compound; symmetry; theory; energy of formation [eV per atom]
Sc3FeRh2; P4/mmm; GGA-PBEsol; -0.69